First-principles data

formula & space group & system & method & lowest optical phonon at the zone centre (negative if imaginary) [cm⁻¹] \\
\hline
ZnCdSSe & P3m1, No. 156 & under biaxial strain of +2.4% in the (0001) plane, other dimensions fixed & Stillinger-Weber (force field) & 88.02 \\